Formula & System & Theory & Remark & Result \\
\hline
Ba-alloyed SrTiO$_{3}$ perovskite with 4 Ba on the Sr sublattice per 8 formula units & one quasi-random cell, (001) film at +3% biaxial strain, space group Ama2 & r²SCAN+rVV10 & not checked against measurements; for one orientation of the dopants & fraction of O character at the top of the valence band 0.99; proportion of the conduction band edge derived from titanium states 0.91; proportion of the conduction band edge derived from oxygen states 0.07 \\
La-substituted SrTiO$_{3}$ perovskite (2 La replacing Sr, 1 Sr vacancy, 8-f.u. cell) & energetically most favorable arrangement found, stress-free cell (P$\bar{4}$m2) & r²SCAN+rVV10 & not checked against measurements & fraction of O character at the top of the valence band 0.98; proportion of the conduction band edge derived from titanium states 0.93; proportion of the conduction band edge derived from oxygen states 0.05 \\
rutile TiO2 with 2 La for Ti and 1 Mo for Ti in 8 formula units & lowest arrangement found, stress-free, space group P1 & r²SCAN+rVV10 & not checked against measurements; the rutile cell is partly reconstructed & fraction of O character at the top of the valence band 0.96; proportion of the conduction band edge derived from molybdenum states 0.57; proportion of the conduction band edge derived from oxygen states 0.22; proportion of the conduction band edge derived from titanium states 0.20 \\
TiO$_{2}$ (rutile) & epitaxial (001) film, -2% in-plane biaxial strain, P42/mnm symmetry & r²SCAN+rVV10 & not checked against measurements & fraction of O character at the top of the valence band 0.99; proportion of the conduction band edge derived from titanium states 0.97 \\
a (001) superlattice of perovskite SrTiO3 and BaTiO3 & 1 and 1 cation planes in turn, stress-free, space group Cm & r²SCAN+rVV10 & not checked against measurements & fraction of O character at the top of the valence band 0.99; proportion of the conduction band edge derived from titanium states 0.91; proportion of the conduction band edge derived from oxygen states 0.07 \\
LaLuO$_{3}$ perovskite & epitaxial (001) film, -1% in-plane biaxial strain, P21/m symmetry & r²SCAN+rVV10 & not checked against measurements; 4f levels left out & fraction of O character at the top of the valence band 0.89; fraction of Lu character at the top of the valence band 0.07; proportion of the conduction band edge derived from lanthanum states 0.68; proportion of the conduction band edge derived from lutetium states 0.29 \\
rutile cell of 8 TiO$_{2}$ formula units in which 1 Al and 1 Ta occupy Ti sites & (110) film commensurately strained to a RuO$_{2}$ substrate, minimum-energy configuration among those examined, Cm symmetry & r²SCAN+rVV10 & not checked against measurements; for one orientation of the dopants & fraction of O character at the top of the valence band 1; proportion of the conduction band edge derived from titanium states 0.90; proportion of the conduction band edge derived from oxygen states 0.05 \\
perovskite SrSnO3 & (110) film at -2% biaxial strain, space group Pnma & r²SCAN+rVV10 & not checked against measurements & fraction of O character at the top of the valence band 0.95; proportion of the conduction band edge derived from oxygen states 0.49; proportion of the conduction band edge derived from tin states 0.47; proportion of the conduction band edge derived from strontium states 0.05 \\
LaAlO$_{3}$ perovskite & Imma-symmetry film with +3% equibiaxial strain in the (001) plane & r²SCAN+rVV10 & not checked against measurements & fraction of O character at the top of the valence band 0.96; proportion of the conduction band edge derived from lanthanum states 0.88; proportion of the conduction band edge derived from oxygen states 0.12 \\
BaZrO$_{3}$ perovskite & epitaxial (110) film, 0% in-plane biaxial strain, C2/c symmetry & r²SCAN+rVV10 & not checked against measurements; its symmetry isn't settled & fraction of O character at the top of the valence band 0.99; proportion of the conduction band edge derived from zirconium states 0.89; proportion of the conduction band edge derived from barium states 0.07 \\
Be-doped rock-salt MgO (6 Be replacing Mg in 16 formula units) & lowest-energy configuration found, zero stress, space group P1 & r²SCAN+rVV10 & not checked against measurements; the rock-salt cell is probably only metastable; the rock-salt cell is far from its ideal form & fraction of O character at the top of the valence band 0.96; proportion of the conduction band edge derived from oxygen states 0.57; proportion of the conduction band edge derived from magnesium states 0.32; proportion of the conduction band edge derived from beryllium states 0.11 \\
rutile-type TiO$_{2}$ with 1 Te substituted for Ti per 8 formula units & stress-free, space group Cm & r²SCAN+rVV10 & not checked against measurements & fraction of O character at the top of the valence band 0.58; fraction of Te character at the top of the valence band 0.22; fraction of Ti character at the top of the valence band 0.20; proportion of the conduction band edge derived from titanium states 0.96 \\
RP Ca$_{3}$Ti$_{2}$O$_{7}$ & (001) film at 0% biaxial strain, space group Cmc21 & r²SCAN+rVV10 & not checked against measurements & fraction of O character at the top of the valence band 0.96; proportion of the conduction band edge derived from titanium states 0.94 \\
Ruddlesden-Popper Sr2TiO4 & (001) film clamped to the lattice of SrMoO3, space group Fmm2 & r²SCAN+rVV10 & not checked against measurements & fraction of O character at the top of the valence band 0.98; proportion of the conduction band edge derived from titanium states 0.94 \\
perovskite (SrHfO$_{3}$)_8 containing 1 Hf-site Sc and 1 O-site F & lowest-energy configuration found, zero stress, space group P1 & r²SCAN+rVV10 & not checked against measurements & fraction of O character at the top of the valence band 0.94; proportion of the conduction band edge derived from hafnium states 0.81; proportion of the conduction band edge derived from strontium states 0.10; proportion of the conduction band edge derived from oxygen states 0.06 \\
BaTiO$_{3}$ perovskite & (001) thin film, -1% in-plane biaxial strain, Cm symmetry & r²SCAN+rVV10 & not checked against measurements; functionals give different space groups & fraction of O character at the top of the valence band 0.99; proportion of the conduction band edge derived from titanium states 0.93; proportion of the conduction band edge derived from oxygen states 0.06 \\
rutile-type TiO$_{2}$ with 1 Sn substituted for Ti per 8 formula units & (001) film at -2% biaxial strain, space group Immm & r²SCAN+rVV10 & not checked against measurements; functionals give different space groups & fraction of O character at the top of the valence band 1; proportion of the conduction band edge derived from titanium states 0.93; proportion of the conduction band edge derived from oxygen states 0.05 \\
RP Ca$_{2}$HfO$_{4}$ & Pbca, epitaxial (001) film, biaxial strain 0% & r²SCAN+rVV10 & not checked against measurements & fraction of O character at the top of the valence band 0.93; fraction of Ca character at the top of the valence band 0.05; proportion of the conduction band edge derived from hafnium states 0.74; proportion of the conduction band edge derived from calcium states 0.21; proportion of the conduction band edge derived from oxygen states 0.05 \\
anatase GeO2 & stress-free, space group I41/amd & r²SCAN+rVV10 & not checked against measurements & fraction of O character at the top of the valence band 0.98; proportion of the conduction band edge derived from germanium states 0.61; proportion of the conduction band edge derived from oxygen states 0.39 \\
rutile TiO2 with 2 La for Ti and 1 O vacancy in 8 formula units & lowest arrangement found, stress-free, space group P1 & r²SCAN+rVV10 & not checked against measurements; the rutile cell is probably only metastable; the rutile cell is partly reconstructed & fraction of O character at the top of the valence band 0.96; proportion of the conduction band edge derived from titanium states 0.89; proportion of the conduction band edge derived from oxygen states 0.10 \\
anatase TiO$_{2}$ supercell of 8 formula units with 2 Sc substituting for Ti and 2 Cl for O & lowest-energy configuration found, zero stress, space group P1 & r²SCAN+rVV10 & not checked against measurements & fraction of O character at the top of the valence band 0.94; proportion of the conduction band edge derived from titanium states 0.97 \\
rutile TiO2 with 1 Hf for Ti in 8 formula units & (101) film clamped to the lattice of IrO2, space group P-1 & r²SCAN+rVV10 & not checked against measurements; for one orientation of the dopants & fraction of O character at the top of the valence band 0.98; proportion of the conduction band edge derived from titanium states 0.94 \\
anatase TiO2 with 1 Be for Ti and 1 O vacancy in 8 formula units & lowest arrangement found, stress-free, space group P1 & r²SCAN+rVV10 & not checked against measurements & fraction of O character at the top of the valence band 0.93; fraction of Ti character at the top of the valence band 0.07; proportion of the conduction band edge derived from titanium states 0.97 \\
anatase TiO$_{2}$ supercell of 8 formula units with 1 Mg substituting for Ti and 2 F for O & lowest-energy arrangement identified, zero stress, space group Cm (No. 8) & r²SCAN+rVV10 & not checked against measurements & fraction of O character at the top of the valence band 0.97; proportion of the conduction band edge derived from titanium states 0.98 \\